First-principles data

Q: What does rigid-ion Morse (force field) give for ordered Sn0.5Si0.25Ge0.25O2 (Immm)?
A: The mean atomic volume is 10.4 Å^3/atom.

Q: What does SCAN give for substitutional Cl on the O site (Cl_O) (site 4 of 4) in ordered Mg0.75Zn0.25O (Pmm2) (1 in 16)?
A: The computed largest eigenvalue gap in the neighborhood of the Fermi level is 2.343 eV and the computed ε(lowest unoccupied) − ε(highest occupied) is 0.000 eV.

Task: estimate the r²SCAN result for a neutral N vacancy (site 3 of 4) in Ge2SiN4 (P21/m) (28-atom cell).
Answer: average outward breathing displacement of the defect's nearest neighbours -0.076 angstrom and largest displacement magnitude among host-lattice atoms 0.083 angstrom

Task: estimate the LDA result for the (10-10) surface of PdTe2 (P-3m1) (7.0 Å film).
Answer: vacuum work function 5.10 eV